Computed values

amorphous Al₂O₃ surface bearing 7.2 OH groups per nm², reaction C6H5S* + H2 → PhSH + H* at a full inhibitor layer of benzenethiol (bound by PhSH + OH* → C6H5S* + H2O; 2.7 per nm²), 1.11 nm² cell | r2SCAN+rVV10 (remark: one patch of a glass that a learned potential made; the reference surface relaxed to a lower form; the slab has a lower form) | H–S separation at the saddle point for the bond that forms 1.55 angstrom | H–Al separation at the saddle point for the bond that forms 1.74 angstrom | H-H distance at the transition state, for a bond that the reaction breaks 1.17 angstrom | S–Al separation at the saddle point for the bond that breaks 2.57 angstrom | lower bound on the imaginary frequency of the transition state 726 cm⁻¹ | ΔE_ZPE of the transition state with respect to the isolated reactants 0.12 eV